We ran r2SCAN+D3(BJ) on Ca2 N4 Sr1 W1 [Pmn2_1] and found that its calculated widest gap near the Fermi level is 3.096 eV and its calculated gap between filled and empty levels is 3.096 eV.

When a neutral missing Ir atom (site 3 of 3) in Ge3 Ir4 Si1 Y2 [P-4m2] (30-atom cell, from the pure elements) is calculated with DFT (r2SCAN), the formation energy is 1.72 eV.

When Rb4Au2O [C2/m] is calculated with vdW-DF-cx (remark: doubtful: it includes the strain energy of another functional's geometry), the formation energy is -0.63 eV/atom.

When an ultrathin sheet of Te2 Zr1 [R-3m] (4 layers) is calculated with r2SCAN+D3(BJ)-ATM+SOC (remark: doubtful), the work function is 4.93 eV.